At the rev-vdW-DF2 level, the band of the antisymmetric Ge-H stretch of GeH3 bonded to Ge (2 modes per cell) at the reacting site before the step GeH3* → GeH* + H2(g) (at the two atoms of one dimer (Ge-GeH3 and Ge-H)) on Ge (001) (2×1 phase, H-capped elsewhere) (2.6 nm² cell) shows an intensity-weighted ⟨ν̃_harm⟩ of 2065 cm^-1.

At the r²SCAN + transition-state theory level, oxygen vacancy in amorphous In–Ga–O (In:Ga = 1:1) (mean over samples) (remark: a learned potential made the glass; not checked against measurements) shows an activation energy for defect diffusion (charge +2, 100–400 °C) of 1.35 eV.

At the HISS level, Vac(Si)-Vac(Si) in 4H-SiC (on the quasi-cubic site of Si and the quasi-cubic site of Si, net spin 2 μB at charge 0 and 3 μB at charge -1) (remark: the same atoms are lower as another defect; the spin is unsure; may be a broken-symmetry spin state; from an extrapolated curve; such barriers missed their lab check, and real ones can be far lower) shows a classical hole capture barrier at charge -1 from the configuration coordinate diagram of 1.90 eV.

According to scalar-relativistic ωB97M-V, an isolated pair of neutral Sr and Zr atoms (lowest electronic state found, relative to the separate atoms) (remark: not checked against measurements) has an interaction energy at a separation of 0.3 Å of 9487.0 eV, an interaction energy at a separation of 0.35 Å of 6329.6 eV, an interaction energy at a separation of 0.4 Å of 4444.8 eV, an interaction energy at a separation of 0.45 Å of 3244.8 eV, an interaction energy at a separation of 0.5 Å of 2321.9 eV and an interaction energy at a separation of 0.6 Å of 1264.4 eV.

At the DFT (r2SCAN) level, the θ-CuAl2/C/θ-CuAl2 stack ((110) leads, Al-terminated bottom lead, Al2-terminated top lead, 11.5 C atoms/nm²) (listed from the bottom up, close-packed rows parallel) (remark: this method missed its lab check; an idealized interface; the parted faces rebuild; a lower structure may exist) shows a work of separation at the weakest cut of 2.28 J/m².

At the transition-state theory on r²SCAN+rVV10 level, the reaction O-H* + HfCp(NMe2)3 → O-Hf(C5H5)(NMe2)2* + HNMe2 (HfCp(NMe2)3 = (cyclopentadienyl)tris(dimethylamido)hafnium) at a full inhibitor layer of acetic acid (bound by AcOH + OH* → C2H3O2* + H2O; 3.4 per nm²) on a-SiO2 with an OH site density of 4.1 sites/nm² (1.45 nm² cell, gas at 10 Pa) (remark: not checked against measurements; an unconfirmed saddle; one patch of a glass that a learned potential made; the slab has a lower form; with estimated vibrations) shows an Ea(from adsorbed state, 250 °C) in the Arrhenius rate law of 0.65 eV, a log10 of the first-order pre-exponential factor for reaction of the adsorbed species in s⁻¹ at 250 °C of 10.2, a decadic logarithm of the rate coefficient in s⁻¹ for reaction out of the adsorbed state at 250 °C of 3.9, a log10 of the rate constant of the reverse reaction in s⁻¹ at 250 °C of 12.0 and a log10 of the probability of reaction per gas-surface collision at 250 °C of -8.6.

At the RPBE on r²SCAN geometries level, the Si PKA in cubic Si (Fd-3m) (bonded to 4 Si, 144-atom cell at 0 K, kicked along [0.33 0.32 1], 30° from pointing at a bonded neighbour, on a line that passes 1.2 Å from the Si atom 2.0 Å ahead, one trajectory after a recoil of 24.8 eV) (remark: not checked against measurements) shows a maximum potential energy along the trajectory relative to the perfect crystal of 19.43 eV.

According to r²SCAN on r²SCAN+rVV10 geometries, intact adsorbed SiH2 on bare RuAl(110) surface (coverage 1.00 per nm²) (remark: at best metastable, as a reacted form is lower) has a post-adsorption work function φ of 4.93 eV.